At the LAK on r2SCAN geometries level, a Zn atom (with a share of the trapped electrons; neighbours O at 1.95, 1.96 and 2.05 Å; nearest metal Ga at 2.65 Å; 1.91 Å from the defect) at an O vacancy holding one H (charge -1; as H on metal; the missing O was bonded to 1 In, 1 Ga and 2 Zn; nearest metals Ga at 1.5 Å, Zn at 1.9 Å, In at 2.0 Å, Zn at 2.7 Å and Zn at 2.8 Å) in a-In–Ga–Zn–O with cation ratio In:Ga:Zn = 5:1:6 (remark: such values missed their lab check; a learned potential made the glass; it may ionize in a larger cell; metals trap two of the electrons, and in HSE06 such forms are almost never as stable as charge +1) shows a ⁶⁷Zn NMR quadrupolar coupling parameter C_Q of -16.7 MHz and a quadrupole asymmetry parameter η of 0.57.
According to HSE06 on r2SCAN geometries, a Zn atom (bonded to 4 O; 2.36 Å from the defect) at interstitial H (charge -1; as a hydroxyl; nearest metals Zn at 2.2 Å, Zn at 2.4 Å, Zn at 2.5 Å, Zn at 2.5 Å and Zn at 2.6 Å) in indium zinc oxide (amorphous, 1 In per 3 Zn) (remark: such values missed their lab check; a learned potential made the glass; it may ionize in a larger cell; metals trap two of the electrons, and in HSE06 such forms are almost never as stable as charge +1) has a ⁶⁷Zn NMR quadrupolar coupling parameter C_Q of 19.4 MHz.
According to LAK on r2SCAN geometries, a Zn atom (bonded to 3 O; to 4 O without the defect; 2.65 Å from the defect) at an O vacancy holding two H (charge 0; as two H on metals; the missing O was bonded to 2 In and 1 Zn; nearest metals Zn at 2.0 Å, In at 2.1 Å, Zn at 2.9 Å, In at 3.1 Å and Zn at 3.4 Å) in a-In–Ga–Zn–O with cation ratio In:Ga:Zn = 2:1:2 (remark: such values missed their lab check; a learned potential made the glass; includes a lasting rearrangement of the glass) has a ⁶⁷Zn NMR quadrupolar coupling parameter C_Q of 46.8 MHz.
According to r²SCAN, a Zn atom (bonded to 5 O; 2.67 Å from the defect) at an O vacancy holding one H (charge -1; as H on metal; the missing O was bonded to 2 In and 1 Ga; nearest metals In at 2.0 Å, In at 2.1 Å, Ga at 2.1 Å, Zn at 2.7 Å and Zn at 3.2 Å) in amorphous In-Ga-Zn oxide (In:Ga:Zn = 2:1:1) (remark: such values missed their lab check; a learned potential made the glass; it may ionize in a larger cell; metals trap two of the electrons, and in HSE06 such forms are almost never as stable as charge +1) has a ⁶⁷Zn NMR quadrupolar coupling parameter C_Q of -3.3 MHz and a quadrupole asymmetry parameter η of 0.75.